Calculated properties

| compound | method | remark | result |
|---|---|---|---|
| I4/mcm Ta2B(211) on F-43m InAs(110) | r2SCAN+rVV10 | this method failed a lab check: work of separation | work of interfacial separation 2.22 J m-2 |
| bilayer arsenic (group 64) | r2SCAN+rVV10 | - | interlayer separation energy 0.416 J m-2; shear stiffness per unit area 14.0 GPa/nm; vertical distance between the layers' facing surface atoms 3.182 Å |